DFT results

When 1L-WSi₂N₄/1L-Sb₂Te₂Se is calculated with r2SCAN+rVV10, the binding energy is 16.31 meV/Å², the spacing is 3.517 Å and the interface dipole is -0.151 eV.

When monolayer h-BN on Ir(110) is calculated with r2SCAN+rVV10 with HSE06 band edges, the electron barrier is 2.333 eV and the hole barrier is 3.288 eV.

When a cubic SiGe(110)/cubic cadmium telluride (110) stack is calculated with r2SCAN+rVV10, the work of separation is 1.11 J/m², the shortest distance across is 2.52 Å and the interface dipole is 0.81 eV.

When SnS2 on PbI2 is calculated with r2SCAN+rVV10, the binding energy is 9.82 meV/Å², the spacing is 3.599 Å and the interface dipole is 0.044 eV.

When Pm-3m HoTl(111) on Fm-3m Rh(111) is calculated with r2SCAN+rVV10, the work of separation is 3.87 J/m², the shortest distance across is 2.60 Å and the contact potential is -2.20 eV.

When the β-(AlₓGa₁₋ₓ)₂O₃ (x = 0.75)/β-AlGaO₃ heterojunction on β-AlGaO₃(2̄01) is calculated with a dielectric-dependent hybrid + spin-orbit coupling, the electron barrier from the first layer into the second is -0.396 eV, the computed first layer's gap is 6.933 eV and the computed second layer's gap is 6.335 eV.

We ran r2SCAN+rVV10 with HSE06 band edges on the trigonal hafnium disulfide (0001)/cubic cadmium telluride (110) heterojunction and found that its valence offset (film less substrate) is -1.25 eV and its conduction offset (film less substrate) is -0.70 eV.

When ScPd₂Ga on In₂AsP(110) is calculated with r2SCAN with HSE06 band edges (remark: this method failed its lab check), the electron barrier is -0.13 eV and the hole barrier is 0.88 eV.

We ran HSE06 + spin-orbit coupling on the aluminum arsenide/In₀.₁₂₅Al₀.₈₇₅As₀.₉₃₇₅Sb₀.₀₆₂₅ heterojunction on GaAs(001) and found that its electron barrier from the first layer into the second is 0.013 eV, its hole barrier from the first layer into the second is -0.281 eV, its computed first layer's gap is 1.971 eV and its computed second layer's gap is 1.703 eV.

We ran r2SCAN+rVV10 on Na(110) on TaB(101) (CrB structure) and found that its work of separation is 1.36 J/m², its work of adhesion (at most twice the metal's surface energy) is 0.53 J/m², its contact angle is 0 degrees and its spacing is 2.24 Å.

When interstitial Cl at the SiO₂/Si(001) interface, rough model (2D concentration of 0.84×10¹⁴ atoms per cm²) is calculated with r²SCAN (remark: another sort of site lies lower; an idealized interface; this method failed its lab check), the segregation energy (from the interior of Si) is -2.34 eV and the potential step from the dopant (rise of SiO2's bands against Si's) is -0.16 eV.

When F-43m ZnSe(111)A on P-6m2 InSe(0001) is calculated with r2SCAN+rVV10, the work of separation is 0.36 J/m², the shortest distance across is 2.93 Å and the interface dipole is 0.49 eV.